Computed values

* Al16Rh7Ti6 (Fm-3m), Au atom occupying a Rh lattice site (site 1 of 2), sublattice concentration 1/7: vdW-DF-cx (remark: doubtful: it includes the strain energy of another functional's geometry) substitutional energy 0.9 eV
* TaRuP (Pnma), Fe substituting for Ru, 1 in 8: PET-OMat-S (machine-learned potential) substitutional energy -0.1 eV